DFT results

## Y₂MnAg [P4/mmm]
r2SCAN results
abs. cross section per particle volume (small sphere in water, 400–700 nm): 27 μm²/μm³
abs. cross section per particle volume (small sphere in water, 700–1350 nm): 6.9 μm²/μm³

## Pd₂Se [C2/c]
r2SCAN results
abs. cross section per particle volume (small sphere in water, 400–700 nm): 18 μm²/μm³
abs. cross section per particle volume (small sphere in water, 700–1350 nm): 4.0 μm²/μm³

## YZn₅ [P6/mmm]
r2SCAN results
abs. cross section per particle volume (small sphere in water, 400–700 nm): 11 μm²/μm³
abs. cross section per particle volume (small sphere in water, 700–1350 nm): 6.1 μm²/μm³

## InTi₃S₆ [R3̄]
r2SCAN results
abs. cross section per particle volume (small sphere in water, 400–700 nm): 16 μm²/μm³
abs. cross section per particle volume (small sphere in water, 700–1350 nm): 5.4 μm²/μm³